Q: What does GGA-PBEsol give for orthorhombic TaIrZn in Cmcm, orthorhombic?
A: The formation energy from the elements is -0.42 eV/atom.

Q: What does r²SCAN give for hexagonal LuSi2?
A: The magnetic moment per atom is 0.00 μB per atom.

Q: What does r2SCAN+D4 with independent particles and r2SCAN+D4's gap give for ZrNBr in Pmmn?
A: The IPA optical dielectric constant is 5.55 and the polarization anisotropy of the absorption onset is 1.79 eV.

Task: estimate the GGA-PBEsol result for cubic Sr3Tl13 in Im-3m, cubic.
Answer: crystallographic density D_x 10.48 g/cm^3 and D(E_F) 0.53 per eV per atom